DFT results

## Ag5InF8 (space group C2/m)
DFT-PBEsol results
Debye temperature ΘD from the average sound velocity: 139.5 K

## rhombohedral AuSn2Sb (space group R3m, No. 160)
DFT-PBEsol results
Debye temperature ΘD from the average sound velocity: 144.3 K

## Cs2KInBr2Cl2 (space group P2/m)
PET-OMAD-S (machine-learned potential) results
Debye temperature ΘD from the average sound velocity: 136.6 K

## Ti2Bi5Se12 (space group C2/m)
DFT-PBEsol results
Debye temperature ΘD from the average sound velocity: 169.9 K

## tetragonal Al4PAs3 (space group P-4m2, No. 115)
DFT (LDA) results
Debye temperature ΘD from the average sound velocity: 418.0 K

## tetragonal HfTiAl2 (space group P4/mmm, No. 123)
DFT-PBEsol results
Debye temperature ΘD from the average sound velocity: 406.1 K

## hexagonal KLaPo2 (space group P63/mmc, No. 194)
DFT-PBEsol results
Debye temperature ΘD from the average sound velocity: 141.0 K

## tetragonal AgSc2AsSe2 (space group I-4m2, No. 119)
BEEF-vdW results
Debye temperature ΘD from the average sound velocity: 157.3 K

## monoclinic Cu2HgSiSTe3 (space group Cm, No. 8)
PET-OMat-S (machine-learned potential) results
Debye temperature ΘD from the average sound velocity: 214.3 K

## LaTlSe2 (space group R-3m)
DFT-PBEsol results
Debye temperature ΘD from the average sound velocity: 186.1 K

## monoclinic Zn2Sn2AsBi3 (space group C2, No. 5)
SevenNet-l3i5 (machine-learned potential) results
Debye temperature ΘD from the average sound velocity: 121.9 K

## monoclinic Sr2ZnO2Br2 (space group C2/m, No. 12)
DFT-PBEsol results
Debye temperature ΘD from the average sound velocity: 245.0 K

## ScGaAlN3 (space group P-3m1)
DFT-PBEsol results
Debye temperature ΘD from the average sound velocity: 854.8 K

## orthorhombic BAl3P2As2 (space group Pmm2, No. 25)
PET-OMat-S (machine-learned potential) results
Debye temperature ΘD from the average sound velocity: 484.0 K

## trigonal CdZrSeO6 (space group P312, No. 149)
LDA+U results
Debye temperature ΘD from the average sound velocity: 405.7 K

## monoclinic MgLi2SnSSe3 (space group Cm, No. 8)
DFT-PBEsol results
Debye temperature ΘD from the average sound velocity: 221.6 K

## monoclinic CaLaZnSbO6 (space group Cm, No. 8)
DFT-PBEsol results
Debye temperature ΘD from the average sound velocity: 406.9 K

## orthorhombic Ba2CdSb2 (space group Cmc21, No. 36)
DFT-PBEsol results
Debye temperature ΘD from the average sound velocity: 175.8 K

## hexagonal Ca3BAsO3 (space group P63/mmc, No. 194)
DFT-PBEsol results
Debye temperature ΘD from the average sound velocity: 491.6 K

## WTiO4 (space group Imm2)
DFT-PBEsol results
Debye temperature ΘD from the average sound velocity: 334.9 K

## Na2MgGeTe4 (space group I-4)
DFT-r2SCAN results
remark: doubtful: it relaxed to a cell whose proportions differ from the given one's by over 8%
Debye temperature ΘD from the average sound velocity: 113.0 K

## monoclinic MgCu2SiS2Te2 (space group C2, No. 5)
PET-OMAD-S (machine-learned potential) results
Debye temperature ΘD from the average sound velocity: 270.2 K

## orthorhombic Sr3In2SnGe (space group Imm2, No. 44)
DFT-PBEsol results
Debye temperature ΘD from the average sound velocity: 228.6 K

## orthorhombic Mo4Ir3Pt (space group Fmm2, No. 42)
DFT-PBEsol results
Debye temperature ΘD from the average sound velocity: 464.2 K